First-principles data

Task: estimate the r2SCAN meta-GGA result for orthorhombic Cu8 Ge2 Zn1 (No. 71).
Answer: density of states at the Fermi level 0.29 per eV per atom

Q: What does r2SCAN meta-GGA give for orthorhombic Al10 Ca1 Rh2 (No. 63)?
A: The imaginary part of the interband dielectric function at 0.5 eV is 52, the imaginary part of the interband dielectric function at 0.75 eV is 45, the imaginary part of the interband dielectric function at 1 eV is 41, the imaginary part of the interband dielectric function at 1.25 eV is 39, the imaginary part of the interband dielectric function at 1.5 eV is 36 and the imaginary part of the interband dielectric function at 2 eV is 38.

Q: What does r²SCAN+U give for monoclinic At1 Ni1 O6 Ra1 (No. 5)?
A: The Bader volume averaged over Ra sites is 30.1 Å^3, the Bader volume averaged over Ni sites is 7.7 Å^3, the Bader volume averaged over At sites is 11.7 Å^3 and the Bader volume averaged over O sites is 15.6 Å^3.

Q: What does r2SCAN meta-GGA give for rhombohedral Cu4 S5 Sn2 (No. 166)?
A: The optical absorption per unit volume of a small spherical particle in water between 400 and 700 nm is 10 μm²/μm³ and the optical absorption per unit volume of a small spherical particle in water between 700 and 1350 nm is 9.4 μm²/μm³.

Q: What does r2SCAN meta-GGA give for LaMnSi (P4/nmm)?
A: The formation enthalpy is -0.61 eV atom⁻¹.

Task: estimate the r²SCAN+rVV10 result for orthorhombic Na1 Pa1 S4 Y1 (No. 74).
Answer: 300 K effective density of valence-band states N$_{V}$ 5.5e+20 per cm³, valence-band separation E$_{v1}$ − E$_{v2}$ within the VBM spin channel 0.00 eV and ΔE to VB top of opposite spin 2.29 eV

Task: estimate the r²SCAN+rVV10 shifted to the HSE06 gap result for monoclinic Cl6 Pd1 Se2 (No. 15).
Answer: absorption threshold for vertical transitions at α = 1 μm⁻¹ 2.79 eV, computed absorption threshold measured from the band-gap energy 0.20 eV, absorption threshold for vertical transitions at α = 10 μm⁻¹ 3.09 eV, linear absorption coefficient (direct transitions, 589 nm) 0.00 per μm and ideal solar cell efficiency for a 0.5 μm thick absorber with direct absorption only 6.6 %

Q: What does r2SCAN meta-GGA give for cubic Cu1 Ni1 Te1 (No. 216)?
A: The optical reflectivity R at 450 nm is 50 %, the optical reflectivity R at 550 nm is 35 %, the optical reflectivity R at 633 nm is 32 % and the optical reflectivity R at 650 nm is 31 %.